First-principles data

PBE+rVV10L run on cubic Pd1 Se2 in Pa-3, (001)-oriented surface, 12.5 Å film finished: electronic density of states near the Fermi level (within about 0.2 eV) = 0.455 states/eV per atom
DFT (PBE) run on CuAu-type NaBi, (101)-oriented surface, 14.1 Å film finished: electronic density of states near the Fermi level (within about 0.2 eV) = 0.388 states/eV per atom